DFT results

B7N6Sb [I-4m2] by SevenNet-l3i5 (machine-learned potential) → formation energy -0.76 eV/atom